First-principles data

Compound, Space group, Theory, Result
Al1 Fe1 K1 Na1 O4, P4₁, r²SCAN+U, net magnetization 0.00 Bohr magnetons per atom
orthorhombic ZrPtGe(100)/rock-salt LiF(100), -, r²SCAN+rVV10, shortest nearest-neighbour distance across the interface 2.23 angstrom; interface dipole barrier 1.35 eV